Computed values

formula & symmetry & functional & result \\
\hline
CuZr2Ge2 & C2/m, monoclinic & r2SCAN & B_0 141 GPa \\
Sr(ClO4)2·9H2O & Cmcm & r²SCAN+rVV10 & electron effective mass 0.55 m_e \\